Compound & Case & Theory & Remark & Transition-state energy relative to the gas-phase reactant [eV] \\
\hline
the reaction CH3OH* → CH2OH* + H* on Mo(110) precovered with 2.3 (Cp) per nm² & 1.75 nm² cell & RPBE//rev-vdW-DF2 & any barrier to entering the layer is left out & 1.07 \\